L12 Ni3Sn in Pm-3m, Re substituting for Sn, 1 in 8; DFT (r2SCAN); density of states N(E) averaged over approximately E_F ± 0.4 eV 0.653 states/eV per atom
CaFeIrP2 in I-4m2, neutral P-on-Fe antisite, 25-atom cell; hybrid DFT (HSE06); density of states N(E) averaged over approximately E_F ± 0.4 eV 0.215 states/eV per atom
Y2PtN2 in I4/mmm, neutral native Pt interstitial, periodic cell with 25 atoms; DFT (r2SCAN); density of states N(E) averaged over approximately E_F ± 0.4 eV 0.111 states/eV per atom
Sc4Rh7Ge6 in Im-3m, substitutional Bi impurity at the Ge site, Bi doping level: 16.7%; DFT-PBEsol; density of states N(E) averaged over approximately E_F ± 0.4 eV 0.403 states/eV per atom
SrCa2Ga2 in P4/mbm; WC (remark: doubtful); density of states N(E) averaged over approximately E_F ± 0.4 eV 0.772 states/eV per atom
CaNi2Ga2 in I4/mmm, neutral Ga vacancy, 25-atom cell; BEEF-vdW; density of states N(E) averaged over approximately E_F ± 0.4 eV 0.598 states/eV per atom
Fe4Co3Ni9 in R-3m; DFT-PBEsol; density of states N(E) averaged over approximately E_F ± 0.4 eV 0.848 states/eV per atom; DOS spin polarization near E_F -47.33 %; G_H 111.1 GPa; aggregate Young's modulus Y (VRH) 287.0 GPa; c11 412.7 GPa; c12 161.9 GPa
Ti3SiO in Cmcm, substitutional As impurity at the Si site, 1 in every 6 substituted; hybrid DFT (HSE06); density of states N(E) averaged over approximately E_F ± 0.4 eV 0.301 states/eV per atom
In4NP2As in Pmm2, substitutional Te impurity at the P site, 1 in every 8 substituted; SCAN+rVV10; density of states N(E) averaged over approximately E_F ± 0.4 eV 0.105 states/eV per atom
Mg2PdAu8 in C2/m; r2SCAN+SOC; density of states N(E) averaged over approximately E_F ± 0.4 eV 0.274 states/eV per atom
NbMoS2Se2 in Imm2, neutral Se vacancy defect (next to 3 Mo), periodic cell with 24 atoms; hybrid DFT (HSE06); density of states N(E) averaged over approximately E_F ± 0.4 eV 0.299 states/eV per atom
GdMn4Cu3O12 in Im-3, neutral Gd-on-Cu antisite, periodic cell with 40 atoms; DFT (r2SCAN); density of states N(E) averaged over approximately E_F ± 0.4 eV 0.241 states/eV per atom; DOS spin polarization near E_F -0.61 %; total magnetization of the cell 51.94 μB; largest local spin magnetic moment μ_spin 6.959 μB
La6Al2O in Fm-3m, neutral Al vacancy defect, periodic cell with 36 atoms; HSE12; density of states N(E) averaged over approximately E_F ± 0.4 eV 0.717 states/eV per atom
LaHfRh2 in P4/mmm; DFT (r2SCAN); density of states N(E) averaged over approximately E_F ± 0.4 eV 0.756 states/eV per atom
ZrFe2OsB2 in Cmmm; MS-B86bl; density of states N(E) averaged over approximately E_F ± 0.4 eV 0.587 states/eV per atom; DOS spin polarization near E_F -39.67 %; largest local spin magnetic moment μ_spin 1.414 μB
Mg2Pd4AuBi in R-3m; vdW-DF-cx; density of states N(E) averaged over approximately E_F ± 0.4 eV 0.389 states/eV per atom
HfNi2Si2 in P4/nmm; MS-PBEl; density of states N(E) averaged over approximately E_F ± 0.4 eV 0.441 states/eV per atom
WMoIr3Co3 in P-6m2, substitutional Fe impurity at the Co site, 1 in every 9 substituted; DFT-PBEsol; density of states N(E) averaged over approximately E_F ± 0.4 eV 0.780 states/eV per atom; DOS spin polarization near E_F 2.34 %; total magnetization of the cell 2.53 μB; largest local spin magnetic moment μ_spin 0.432 μB
Cd2SnSiAs4 in I-42m, substitutional Ag impurity at the Cd site, 1 in every 8 substituted; optB88-vdW; density of states N(E) averaged over approximately E_F ± 0.4 eV 0.219 states/eV per atom
Ta4WRu3 in I4/mmm, neutral W vacancy defect, periodic cell with 32 atoms; HSE03; density of states N(E) averaged over approximately E_F ± 0.4 eV 0.563 states/eV per atom
UFe2CSi in Cmcm; GAM (remark: doubtful); density of states N(E) averaged over approximately E_F ± 0.4 eV 1.349 states/eV per atom; DOS spin polarization near E_F 50.10 %; largest local spin magnetic moment μ_spin 1.905 μB
Si3C2Sn in P3m1; SCAN; density of states N(E) averaged over approximately E_F ± 0.4 eV 0.111 states/eV per atom
Nb14ZnSn in P4/mmm, neutral Nb vacancy defect (site 5 of 5), periodic cell with 32 atoms; optPBE-vdW; density of states N(E) averaged over approximately E_F ± 0.4 eV 1.066 states/eV per atom
KBa3Nb4O12 in P4/mmm, substitutional C impurity at the O site (site 3 of 3), 1 in every 24 substituted; DFT-PBEsol; density of states N(E) averaged over approximately E_F ± 0.4 eV 0.182 states/eV per atom